Computed values

Formula  Space group  System  Functional  Remark  Result
monoclinic Al₂Ti₂O₇  C2/c  -  SevenNet-l3i5 (machine-learned potential)  doubtful: it relaxed to a cell whose proportions differ from the given one's by over 8%; without LO-TO splitting  maximum zone-center phonon frequency (no LO-TO splitting) 933 cm-1
cubic V₂GaS₄  Fd3̄m  -  PBEsol  not the ground state  spin polarisation of the electronic states near the Fermi level 76.54 %; shear modulus (VRH average) 18.79 GPa; Young's modulus E in the Hill approximation 52.71 GPa; C11 110.3 GPa; C12 80.16 GPa; C44 21.77 GPa
rhombohedral CdHg₃Zn₃Te₇  R3m  -1.2% (0001) biaxial strain  Stillinger-Weber (force field)  -  E_strain 2.393 meV atom⁻¹; mean biaxial stress (tension positive) -1.029 GPa
C11H17NO3  P1  -  rVV10  -  calculated Eg^dir 4.245 eV
cubic CrAu₃  Pm3̄m  all spins aligned parallel  PBEsol  -  a-axis lattice constant 4.042 angstrom; crystallographic density Dx 16.17 g cm⁻³; mean nearest-neighbour distance 2.858 angstrom
C5H12N2S  P21/c  -  GW (G0W0@PBEsol)  -  calculated Eg^dir 6.498 eV
tetragonal MnAlPb  P4/nmm  -  LDA  -  net spin moment 0.54 Bohr magnetons per atom
tetragonal CoNi₆Sb  P4/mmm  -0.5% (110) biaxial strain  r2SCAN  -  a-axis lattice constant 3.604 angstrom; unit cell dimension c 7.130 angstrom; crystallographic density Dx 9.556 g cm⁻³; mean nearest-neighbour distance 2.478 angstrom; minimum distance from Ni to its nearest neighbors 2.458 angstrom; longest Ni–X distance (X = first-shell neighbor) 2.613 angstrom
tetragonal Ba₂Pt₄CuGe₃  P4̄m2  -  MS2  -  near-Fermi-level density of states (DOS, window half-width ≈ 0.2 eV) 0.567 states/eV per atom
cubic Mo₂AuSe₄  Fd3̄m  -  PBEsol  not the ground state  formation enthalpy -0.08 eV atom⁻¹
orthorhombic ZrTe₃Se  Ama2  -  PBEsol  -  θD from elastic constants 211.6 K
tetragonal NbRhPtPd  P4mm  -  r2SCAN+rVV10  doubtful: it includes the strain energy of another functional's geometry  formation enthalpy -0.37 eV atom⁻¹
L12 Cu3Ag  Pm-3m  -  r2SCAN  -  average volume per atom 13.0 Å³/atom
CoAgSn6  R-3  -  PET-OMat-S (machine-learned potential)  -  frequency of the lowest Γ-point optical mode (negative values denote imaginary frequencies) 34.44 cm-1
Ta2NiPt  Pmm2  at 2 GPa  HSE06  -  near-Fermi-level density of states (DOS, window half-width ≈ 0.2 eV) 0.717 states/eV per atom; average electron speed at the Fermi level 3.916 10⁵ m/s
monoclinic Pt₄MgGa₅  Cm  -  HSEsol  -  average volume per atom 16.2 Å³/atom
Li2SnI4  P-1  P-1 order  PET-OMAD-S+D3(BJ) (machine-learned potential)  -  vt (polycrystal) 1.449 km/s; θD from elastic constants 155.6 K
orthorhombic CrRhTe  Cmcm  pressure: 4 GPa  r2SCAN+D3(BJ)  -  near-Fermi-level density of states (DOS, window half-width ≈ 0.2 eV) 0.411 states/eV per atom; shear modulus (VRH average) 60.89 GPa; Young's modulus E in the Hill approximation 148.8 GPa; ν (Hill average) 0.222
orthorhombic LiUFe₄P₄  Cmmm  -  PBEsol  -  near-Fermi-level density of states (DOS, window half-width ≈ 0.2 eV) 0.726 states/eV per atom
C14H14Br2N2OZn  P-1  -  LDA  -  calculated Eg^dir 2.051 eV
trigonal Ag₂Cu₄Au₃Sn₃  P3m1  -  r2SCAN  -  near-Fermi-level density of states (DOS, window half-width ≈ 0.4 eV) 0.232 states/eV per atom
trigonal Ta₆C  P3̄1m  -  LDA  -  average volume per atom 16.1 Å³/atom
Ba2MgSb2  P-3m1  -  HSE06  -  average volume per atom 39.1 Å³/atom
orthorhombic ScMnGe  Pnma  -  PBEsol  not the ground state  ν (Hill average) 0.280; isotropic aggregate VP 5.366 km/s; vt (polycrystal) 2.968 km/s; θD from elastic constants 392.4 K